Computed values

RPBE gives Ni/Ru(0001) (single adatom, 1 ML H in fcc hollows) (remark: the same calculation in r2SCAN+rVV10 missed its lab check on barriers) a lowest hopping diffusion barrier of 0.362 eV.
RPBE gives a single Cu adatom on a pseudomorphic Cu monolayer on Ta(110) (remark: not checked against measurements; the adatom is metastable, as it's lower once it enters or rearranges the surface; the adatom is partly embedded, or the surface buckles under it; the added element's arrangement is assumed) a lowest hopping diffusion barrier of 0.054 eV and an activation energy for adatom exchange with a surface atom of 0.024 eV.
RPBE gives a single Mo adatom on one layer of pseudomorphic Ru on Rh(111) (remark: not checked against measurements; the added element's arrangement is assumed) a lowest hopping diffusion barrier of 0.455 eV.
r²SCAN+rVV10 predicts that an individual Ir ad-atom on Ir(111) whose topmost layer has one in four atoms replaced by Co (remark: not checked against measurements; the program warned about an electronic state; the added element's arrangement is assumed) has a lowest hopping diffusion barrier of 0.347 eV.
r²SCAN+rVV10 predicts that a single W adatom on Nb(1 ML, pseudomorphic)/Mo(110) (remark: not checked against measurements; the added element's arrangement is assumed) has a lowest hopping diffusion barrier of 0.401 eV.
r²SCAN+rVV10 gives an isolated Ge adatom on Co(0001) (remark: this method missed its lab check on barriers) a lowest hopping diffusion barrier of 0.117 eV.
r²SCAN+rVV10 gives a single Ru adatom on In-substituted Cu(100) (In in 1/4 of the top layer) (remark: not checked against measurements; the adatom is metastable, as it's lower once it enters or rearranges the surface; it may sink or react before it hops; the added element's arrangement is assumed) a lowest hopping diffusion barrier of 0.653 eV and an activation energy for adatom exchange with a surface atom of 0.295 eV.
rev-vdW-DF2 predicts that an adsorbed Pt monomer on fully H-capped Si(111) (one H per topmost Si) (remark: the same calculation in r2SCAN+rVV10 missed its lab check on barriers; it lies within the top layers, so is no ordinary adatom) has a lowest hopping diffusion barrier of 0.642 eV.
DFT (PBEsol) predicts that a single Mo adatom on Ag-substituted W(110) (Ag in 1/4 of the top layer) (remark: not checked against measurements; the added element's arrangement is assumed) has a lowest hopping diffusion barrier of 2.022 eV and an activation energy for adatom exchange with a surface atom of 1.726 eV.
r²SCAN+rVV10 predicts that one Mn adatom on pristine θ-TaN(0001) with Ta termination (remark: this method missed its lab check on barriers; the program warned about an electronic state; the slab's magnetism may be an artefact) has a lowest hopping diffusion barrier of 0.124 eV.
RPBE gives an isolated Co adatom on Ag(111) (remark: the same calculation in r2SCAN+rVV10 missed its lab check on barriers) a lowest hopping diffusion barrier of 0.047 eV.
DFT (PBEsol) gives an isolated Au adatom on Ti(0001) (remark: the same calculation in r2SCAN+rVV10 missed its lab check on barriers; the program warned about an electronic state) a lowest hopping diffusion barrier of 0.108 eV.